First-principles data

Au5Sb [R32, No. 155] | PW91 | lowest Γ-point phonon frequency excluding acoustic modes (imaginary reported as negative) 46.17 1/cm
HfZrSi2O8 [I-4m2, No. 119] | GGA-PBE | lowest Γ-point phonon frequency excluding acoustic modes (imaginary reported as negative) 141.1 1/cm | mean clamped-ion dielectric constant 4.043 | orientationally averaged refractive index in the long-wavelength limit 2.011 | refractive index difference n_e − n_o 0.060
NiSe [P42/mmc, No. 131], +3% uniaxial strain along [001], other dimensions held | r²SCAN | lowest Γ-point phonon frequency excluding acoustic modes (imaginary reported as negative) 131.8 1/cm
K3Na3Cu6As4 [Cm] | PET-OMat-S (machine-learned potential) | lowest Γ-point phonon frequency excluding acoustic modes (imaginary reported as negative) 42.24 1/cm
MoS2, nanosheet, +2% uniaxial strain along a shortest lattice vector, other dimensions held | PET-OMAD-S (machine-learned potential) | lowest Γ-point phonon frequency excluding acoustic modes (imaginary reported as negative) 257.4 1/cm
CdPbSeTe [P3m1, No. 156] | PET-OMAD-S (machine-learned potential) | lowest Γ-point phonon frequency excluding acoustic modes (imaginary reported as negative) 18.42 1/cm
Rb2FCl [P4/mmm] | GGA-PBEsol | lowest Γ-point phonon frequency excluding acoustic modes (imaginary reported as negative) -61.99 1/cm
Li3Bi [P63/mmc, No. 194], +2.4% uniaxial strain along [11-20], other dimensions held | GGA-PBEsol | lowest Γ-point phonon frequency excluding acoustic modes (imaginary reported as negative) 37.00 1/cm
WMoSe2Te2 [P-6m2], -2.25% biaxial strain in the (0001) plane, other dimensions held | PBE+D3(BJ) | lowest Γ-point phonon frequency excluding acoustic modes (imaginary reported as negative) 33.78 1/cm
hcp Rh [P63/mmc] | GGA-PBE | lowest Γ-point phonon frequency excluding acoustic modes (imaginary reported as negative) 149.3 1/cm
Al3NP2 [I-4m2, No. 119] | SevenNet-l3i5 (machine-learned potential) | lowest Γ-point phonon frequency excluding acoustic modes (imaginary reported as negative) 134.8 1/cm
WMoSe4, sheet, +2.4% uniaxial strain along a shortest lattice vector, other dimensions held | PET-OMat-S (machine-learned potential) | lowest Γ-point phonon frequency excluding acoustic modes (imaginary reported as negative) 98.45 1/cm
Ta2MoVC4 [C2/m, No. 12] | MACE-MPA-0 (machine-learned potential) | lowest Γ-point phonon frequency excluding acoustic modes (imaginary reported as negative) 62.80 1/cm
TaNbSi4 [P2] | PET-MAD-S 1.6 (machine-learned potential) | lowest Γ-point phonon frequency excluding acoustic modes (imaginary reported as negative) 124.7 1/cm
SnMoS4 [P-6m2, No. 187], +4.5% uniaxial strain along [0001], other dimensions held | LDA | lowest Γ-point phonon frequency excluding acoustic modes (imaginary reported as negative) -32.09 1/cm
TaS2, nanosheet, -1.5% biaxial strain in its plane | GGA-PBE | lowest Γ-point phonon frequency excluding acoustic modes (imaginary reported as negative) 224.6 1/cm